Computed values

Formula & Theory & Remark & Result \\
\hline
a single Cu adatom on Ru(0001) with Co in a quarter of its top layer & transition-state theory on RPBE with PBEsol's prefactor & not checked against measurements; the added element's arrangement is assumed; only a scale, as the barrier is under 3 kT & surface-diffusion hop rate per path, lowest-barrier direction, 250 °C 1.9e+11 s⁻¹; surface-diffusion hop rate per path, lowest-barrier direction, 400 °C 3.3e+11 s⁻¹ \\
single Mo adatom on Ni-substituted Cu(111) (Ni in 1/4 of the top layer) & transition-state theory on r2SCAN+rVV10 & not checked against measurements; the added element's arrangement is assumed & surface-diffusion hop rate per path, lowest-barrier direction, 25 °C 470000 s⁻¹; surface-diffusion hop rate per path, lowest-barrier direction, 100 °C 9.1e+06 s⁻¹; surface-diffusion hop rate per path, lowest-barrier direction, 250 °C 2.7e+08 s⁻¹; surface-diffusion hop rate per path, lowest-barrier direction, 400 °C 1.8e+09 s⁻¹ \\